Calculations on tetragonal Y3RuNi2 in P4/mmm with optB88-vdW yield an electronic density of states near the Fermi level (within about 0.2 eV) of 0.546 states/eV per atom.
Calculations on monoclinic RbK3Zn2As2H2 in Pm ([001] axis strained uniaxially by -1.2%) with r²SCAN yield a lowest zone-center optical phonon frequency (negative if imaginary) of 49.48 cm⁻¹, an average high-frequency dielectric constant of 5.180 and a static refractive index n(0) averaged over directions of 2.276.
With PET-OMAD-S+D3(BJ) (machine-learned potential), we obtain for Sc2InAl3N6 in P-3m1 a V/N of 10 Å^3/atom.
Calculations on orthorhombic Zr4Pd4Li3Ag in Imm2 with HSE06 yield a V/N of 17 Å^3/atom.
With LDA (VWN), we obtain for cubic HfCo2Ga in Fm-3m ([111] axis strained uniaxially by -1%) an electronic density of states near the Fermi level (within about 0.2 eV) of 0.643 states/eV per atom, an average Fermi velocity of 2.926 10⁵ m/s, a spin polarization near the Fermi level of 25.08 % and a maximum site-projected spin moment of 0.448 Bohr magnetons.
Calculations on tetragonal Sr2AlO4 in I4/mmm with PBEsol (remark: doubtful) yield an intrinsic resistivity at 300 K of 89 uOhm cm.
Calculations on tetragonal CdHg3Te4 in I-42m (+6.75% [001]/[110] shear strain) with optPBE-vdW (remark: without LO-TO splitting) yield a highest optical phonon frequency at Γ of 138 cm⁻¹.
With HSE06+D3, we obtain for rhombohedral CaAgTeI in R-3m a calculated E_gap of 2.8 eV.